DFT results

Formula	Symmetry	Case	Functional	Hole effective mass (harmonic mean over directions) [m_0]	Strain energy per atom [meV per atom]	Uniaxial stress σ (positive in tension) [GPa]
Zn2Ag3CuSi2S8	P1, no. 1	under uniaxial strain of -2% in the [010] direction	GGA-PBEsol	0.661	1.706	-1.346